We ran PBE0-D3(BJ) on r²SCAN+rVV10 geometries on the reaction Si-O + HCl → Si-Cl + H-O of one molecule with one Si-O bond in SiOCN glass (H atomic fraction 11%, model stoichiometry Si₄₀O₄₀N₁₈C₁₀H₁₄) (lowest obtained in a survey of bonds of the same type) (remark: the same calculation in r2SCAN+rVV10 missed its lab check on reaction energies; the glass is a bond-switching model) and found that its reaction energy relative to the gas-phase molecule and the pristine glass (negative = exothermic) is -0.35 eV. We ran PBEsol on HSE06 geometries on Se substituting for N (Se_{N}) in β-Si₃N₄ (charge -2, spin 1/2, on the N site with 3 Si at a mean 1.74 Å, about C1 symmetry, nucleus: Si with 4 N at 1.70 to 1.75 Å, 5.51 Å from the atom with the most spin) (remark: this charge is never the stable one; the isotropic part lacks core polarization) and found that its isotropic ²⁹Si hyperfine parameter A_iso is -17.3 MHz and its b(²⁹Si) (A∥ = a + 2b) is -0.94 MHz. When an O vacancy with added 2 F near the interface of SiO2 on the polar faces of 4H-SiC (model 3) (0.8 Å into the amorphous SiO₂ from interface 1, the Si face (0001) of 4H-SiC against SiO₂) is calculated with HSE06 hybrid DFT (remark: one site in one model), the total spin moment in charge state 0 is 0.00 Bohr magnetons. When interstitial Ta (Taᵢ) in zinc-blende GaAs (charge +1, spin 1, about C3v symmetry, nucleus: Ga with 4 As at 2.38 to 2.55 Å and 1 Ta at 2.69 Å, 2.69 Å from the atom with the most spin, mean of 3 alike) is calculated with HSE06 hybrid DFT, the net spin within the atom's Voronoi cell is 0.045 electrons, the PAW-sphere s spin population of the atom is -0.004 electrons, the p-projected spin magnetization within the atom's PAW sphere is 0.001 electrons and the Nd↑ − Nd↓ in the atom's PAW sphere is 0.030 electrons. When intact adsorbed H2O on ZrO₂(-111) (monoclinic, clean surface) (θ = 0.75 nm⁻²) is calculated with r²SCAN on r²SCAN+rVV10 geometries (remark: at best metastable, as a reacted form is lower), the change in vacuum level on adsorption (after minus before) is -0.19 eV. When the 42 In atoms in amorphous InGaZnO_x (In/Ga/Zn molar ratio 3/1/1) (pristine, quenched model 6) is calculated with r²SCAN with semicore states (remark: such values missed their lab check, which had only other elements; a learned potential made the glass), the site-averaged absolute value of C_Q for ¹¹⁵In (all In sites) is 223 MHz, the average magnitude of C_Q(¹¹⁵In) for the 18 In atoms bonded to 5 O is 257 MHz and the average magnitude of C_Q(¹¹⁵In) for the 23 In atoms bonded to 6 O is 193 MHz. We ran DD-r²SCAN on Y substituting for Zr complexed with a missing O atom (Y_{Zr}–V_{O}) in ordered Hf₀.₅Zr₀.₅O₂ (Pc) (1Hf+2Zr-coordinated O site (mean 2.11 Å), net spin polarization 1 μB in the 0 charge state and 0 μB in the -1 charge state, -1 state taken in its metastable configuration) (remark: the pair isn't bound at some charges; the host also self-traps holes; such values missed their lab check) and found that its vertical optical emission energy, defect to valence band, charge -1 before capture is 3.94 eV and its vertical valence-band-to-defect transition energy, initial charge 0 is 5.75 eV. We ran LAK on r²SCAN geometries on a Zn atom (bonded to 3 O; to 4 O without the defect; 2.56 Å from the defect) at interstitial H (charge +1; as a hydroxyl; nearest metals In at 2.6 Å, Zn at 2.6 Å, In at 2.6 Å, In at 2.7 Å and In at 3.2 Å) in amorphous InZnO_x (In/Zn = 1/1) (remark: such values missed their lab check; a learned potential made the glass) and found that its ⁶⁷Zn quadrupole coupling constant (C_Q) is 58.0 MHz. When a substrate-free HfO₂ film with a thickness of 8 cation layers, cut parallel to the (011) plane of the polar Pca21 crystal (polar c axis, OH⁻ groups added to the positive face and H⁺ ions to the negative face, 2 of each per 37 Å² surface cell) is calculated with r²SCAN+rVV10 (remark: not checked against measurements; the bare film is only metastable; it may have no barrier to the lower form; sensitive to the arrangement of H; only metastable), the Δ(E_vac − E_VBM) relative to the bare film (bulk VBM, mean of the two faces) is -0.56 eV. We ran rev-vdW-DF2 on atomic Cl adsorbed on Al/Co-terminated CoAl(110) precovered with 6.6 CH3 per nm² (0.91 nm² cell) and found that its sum of net atomic Bader charges over the adsorbate is -0.69 e, its adsorption-induced work function shift Δφ is 0.24 eV and its highest harmonic wavenumber of the adsorbate is 223 cm^-1. When a Ga atom (with a share of the trapped electrons; neighbours O at 1.90, 1.92 and 1.93 Å; nearest metal Ga at 2.54 Å; 1.48 Å from the defect) at an O vacancy (charge 0; the missing O was bonded to 2 Ga and 1 Zn; nearest metals Ga at 1.5 Å, Ga at 1.7 Å, Zn at 2.0 Å, Zn at 3.5 Å and Ga at 3.6 Å) in amorphous InGaZnO_x (In/Ga/Zn molar ratio 1/1/2) is calculated with LAK ΔSCF on r²SCAN geometries (remark: not checked against measurements; a learned potential made the glass), the Ga 2p BE shift vs. mean Ga BE of the defect-free film is -0.21 eV. We ran LAK on r²SCAN geometries on an O atom (bonded to 3 In and 1 Zn at 2.00 to 2.23 Å) in amorphous InZnO_x (In/Zn = 5/1) (pristine, quenched model 3) (remark: such values missed their lab check; a learned potential made the glass) and found that its C_Q (e²qQ/h) of ¹⁷O is -2.86 MHz. When Fe migration by the vacancy mechanism in VN (P-6m2) (on V's site, paired with a vacancy of V) is calculated with optB86b-vdW on r²SCAN geometries, the μ(Fe) at the transition state is 1.97 Bohr magnetons. We ran PBE0-D3(BJ) on r²SCAN+rVV10 geometries on the reaction Si-O + HBr → Si-Br + H-O of one molecule with one Si-O bond in amorphous Hf2Si2O5N2 (at one 1.6 Å bond picked for a low transition state and for a low product, with the attacked Si bonded to 3 O and 1 N, and the leaving O to 1 Si and 1 Hf at an angle of 137° to the bond) (remark: a learned potential made the glass; the attacked bond doesn't fully break) and found that its calculated Eg (supercell, Γ, product state) is 4.96 eV. When gaseous Rh(C2H4)(CO) (name: carbonyl(ethylene)rhodium) is calculated with binary-encounter-Bethe (BEB) theory on Hartree-Fock orbitals with an ωB97M-V threshold (remark: not checked against measurements), the Maxwellian electron-impact ionization rate coefficient at Te = 2 eV is 6e-16 m³/s and the Maxwellian electron-impact ionization rate coefficient at Te = 3 eV is 3.8e-15 m³/s. When Zr–O bond cleavage by H₃PO₄ in the zirconium silicate cluster model Zr(OSiH₃)₂(OH)-OSiH₃ in aqueous solution (3 additional explicit water molecules, 1 M etchant, pathway in which the metal first binds the incoming group) is calculated with ωB97M-V/C-PCM//B3LYP-D4 (remark: this method missed its lab check; includes the metal's uptake of water; the metal may hold too few waters; forms with a further bridge, which can be much lower, were left out), the ΔG of the reactant complex vs. separated reactants (25 °C) is -60.3 kJ/mol, the activation free energy from the separated reactants to the first transition state (Zr–O bond formation) at 25 °C is -25.0 kJ/mol, the free energy of intermediate 1 (bond not yet cleaved, new ligand other than water bound to the metal) at 25 °C with respect to the separated reactants is -91.8 kJ/mol, the Gibbs free energy change at 25 °C from the separated reactants to the second intermediate, with the bond intact and a new non-water ligand on the metal center is -57.0 kJ/mol, the ΔG‡ for Zr-O bond cleavage via TS3 measured from the separated reactants at 25 °C is -25.5 kJ/mol and the Gibbs free energy of the product complex relative to the separated reactants at 25 °C is -51.4 kJ/mol. When an O vacancy in amorphous In-Zn oxide (In:Zn = 1:2) (156-atom sample no. 7, Fermi level at the conduction band minimum, against ½O2) is calculated with HSE06 (relaxed in HSE06) (remark: a learned potential made the glass; not checked against measurements), the formation energy at the most stable site in charge state 0 is 2.54 eV. When CH₃OH(a) → CH₃(a) + OH(a) on chlorine-precovered molybdenum (110) at 8.9 Cl nm⁻² (simulation cell of 1.12 nm² in the surface plane) is calculated with rev-vdW-DF2 (remark: this method missed its lab check on clean surfaces' barriers; the layer rearranges into a higher form than its reference, and a lower one may exist; it binds differently on the clean surface), the ETS(covered) − ETS(clean), both relative to the gas phase is 1.22 eV. When Hf substituting for La complexed with Zr substituting for La (Hf_{La}–Zr_{La}) in A-type La₂O₃ (charge +1, spin 1/2, about Cs symmetry, nucleus: Hf with 6 O at 2.12 to 2.14 Å, part of the defect, 4.0 Å from the atom with the most spin) is calculated with HSE06 hybrid DFT (remark: this charge is never the stable one; the isotropic part lacks core polarization), the ¹⁷⁷Hf Fermi contact hyperfine interaction is 17.8 MHz and the dipolar ¹⁷⁷Hf hyperfine coupling constant T (A∥ = a_iso + 2T) is 0.57 MHz. When interstitial Ta (Taᵢ) in bromellite (BeO) (μi = μi(pure element) for every species) is calculated with HSE06 hybrid DFT (remark: a lower state may be missing; the guest may have taken a host atom's site; a hybrid suits this metal reservoir poorly; not checked against measurements), the ΔHf (EF = E_VBM + Eg/2) is 12.48 eV, the favored charge state for the Fermi level at the gap center is 2 e, the formation energy at the VBM for charge state +4 is -3.61 eV, the formation energy at the VBM for charge state +3 is -0.84 eV and the formation energy at the VBM for charge state +1 is 8.50 eV. We ran r2SCAN meta-GGA on Cl at the coincidence boundary between Cu (111) and W (110) (replacing copper 1.2 Å away from the interface, one solute atom every 1.11 nm², tungsten strained -0.3% and -2.3% to fit a 10:8 ratio of surface cells at 5.3° rotation) (remark: not checked against measurements; an idealized interface, with no sites tried inside the W) and found that its solute binding energy relative to a substitutional site in bulk Cu, negative if bound is -0.20 eV. When the gas-phase dissociative electron attachment e⁻ + LaH(OEt)2 → LaH(OEt) + OEt⁻ is calculated with CCSD(T)//ωB97X-D3(BJ) (remark: not checked against measurements), the thermodynamic threshold (T = 0 K) is 3.21 eV. We ran harmonic transition-state theory on RPBE//rev-vdW-DF2 on SiCl₃OH(ads) → SiCl₂OH(ads) + Cl(ads) on Mo₃Si(110) (Si termination, O precoverage 11.8 nm⁻²) (simulation cell of 1.35 nm² in the surface plane) (remark: the layer has a lower arrangement that the search missed; the surface itself rearranges) and found that its log10 of the reactive sticking probability at 300 °C, assuming no blocking by the layer is -19.0. We ran r²SCAN+rVV10 on the reaction O-H* + Sn(tBu)(NMe2)3 → O-Sn(tBu)(NMe2)2* + HNMe2 (first ligand exchange) on hydroxylated α-Al₂O₃(0001) with 15.3 bridging OH per nm² (periodic cell with a 1.37 nm² cross section) (remark: charges from the smooth valence density) and found that its Bader partial charge q of the H reaction center in the transition state is 0.58 e, its Bader partial charge q of the Sn reaction center in the transition state is 2.00 e and its Bader partial charge q of the N reaction center in the transition state is -1.22 e. When the reaction Ta-N + HBr → Ta-Br + H-N of one molecule with one Ta-N bond in Ta₃N₅ (amorphous) (reaction product for a single bond of length 2.06 Å selected for low TS energy, target Ta bound to 6 N, departing N bound to 3 Ta at 103° and 119° from the bond) is calculated with r²SCAN+rVV10 (remark: a learned potential made the glass; other bonds change too; the molecule falls apart with no barrier; the attacked bond doesn't fully break), the distance between the attacked Ta and the leaving N is 2.37 angstrom, the distance of the molecule's bromine atom from the attacked tantalum atom is 2.84 angstrom, the distance between the attacking molecule's bromine and the transferring hydrogen is 2.27 angstrom and the distance between the leaving N and the transferred H is 1.03 angstrom. When the reaction Ge2H6(g) + H* → GeH3* + GeH4(g) (exchange with a surface group; the molecule's Ge atom gives one of its own H atoms to the leaving group, and takes the surface's) at a surface Si atom on H-terminated Si(111) (1.15 nm² slab cell) is calculated with RPBE//r²SCAN+rVV10 (remark: not checked against measurements; the saddle covers only part of the step), the activation barrier, largest rise from a minimum to a saddle is 1.47 eV and the reverse barrier (largest rise from a minimum to a saddle) is 1.42 eV. When an O atom (bonded to 3 Zn; to 4 Zn without the defect; 3.01 Å from the defect) at an O vacancy (charge +2; the missing O was bonded to 1 Ga and 2 Zn; nearest metals Ga at 1.9 Å, Zn at 2.6 Å, Zn at 3.0 Å, Ga at 3.0 Å and Zn at 3.6 Å) in amorphous Ga-Zn oxide (Ga:Zn = 1:2) is calculated with LAK on r²SCAN geometries (remark: such values missed their lab check; a learned potential made the glass), the C_Q (e²qQ/h) of ¹⁷O is 2.83 MHz. We ran rev-vdW-DF2 on r²SCAN+rVV10 geometries on Ca adatom on free-standing single-layer 1H-MoS₂ with a 21.8° tilt boundary of 5- and 7-fold rings containing Mo-Mo bonds (remark: not checked against measurements; the saddle is unconfirmed) and found that its cross-layer diffusion barrier starting at the landing site is 5.14 eV. We ran HISS on a V_O–N complex (2 N in place of 2 O next to the vacancy) near the a-SiO₂/a-InGaZnO₄ interface in model 2 (3.2 Å into the a-InGaZnO₄ from interface 1) (remark: one site in one model; a nearby site is lower; a lower state of another sort isn't counted; a lower structure may be missing; involves a charge at which two N have bonded as N2 or its anion; the defect moves or rebonds away from this site; an unsure charge correction; not checked against measurements) and found that its reaction energy of passivation referenced to N₂ and O₂ molecules (exothermic < 0), Fermi level at amorphous InGaZnO₄ mid-gap is -0.91 eV. We ran PBEsol + non-self-consistent spin-orbit coupling on rescaled r²SCAN geometries on a free-standing 2.85 nm thick (001) film of TaP (I41md) (20 atomic layers, unlike faces with the top one Ta-terminated) (remark: functionals differ widely on its moments) and found that its electronic density of states at the Fermi energy, N(EF) is 0.303 states/(eV atom). We ran RPBE on rescaled rev-vdW-DF2 geometries on one ruthenium atom incorporated on the silicon sublattice of NiSi at 3.3 Å below the Ni/Si-terminated (010) face (indices refer to a cell with b < a < c) (remark: the same calculation in rev-vdW-DF2 missed its lab check on pure metals) and found that its substitutional energy of Ru at the Si site (μ_Ru and μ_Si from the pure solids) is 1.45 eV and its impurity segregation energy, E(this site) − E(same site type 5.0 Å deep) is -1.11 eV. We ran r²SCAN on r²SCAN+rVV10 geometries on an unsupported 6-cation-layer Hf₀.₅Zr₀.₅O₂ (111) slab cleaved from the monoclinic P21/c phase (alternating Hf and Zr planes, bare slab, 2 Gd replacing Hf plus 1 O vacancy per 49 Å² in-plane cell, dopants in the topmost cation layer) (remark: not checked against measurements) and found that its solution energy relative to bixbyite Gd₂O₃ and monoclinic HfO₂ is -0.403 eV per Gd and its doping-induced change in the vacuum level difference (dopant-side surface minus opposite surface) is -0.34 eV.